With r²SCAN, we obtain for a Ga atom (bonded to 4 O and 1 H; to 4 O without the defect; 1.77 Å from the defect) at an O vacancy holding two H (charge +2; as one H on metal and a hydroxyl; the missing O was bonded to 2 Ga and 1 Zn; nearest metals Ga at 2.0 Å, Zn at 2.1 Å, Ga at 2.5 Å, Ga at 3.1 Å and In at 3.4 Å) in amorphous InGaZnO4 (remark: not checked against measurements; a learned potential made the glass; without the cell's charged background, about 0.2 eV higher per unit of positive charge; with the core hole its sign may differ) a Ga 1s binding energy shift without final-state effects, relative to the Ga average in the defect-free film of 0.37 eV and an initial-state Ga 1s core-level shift (CLS) from the same atom's binding energy in the pristine structure of 0.48 eV.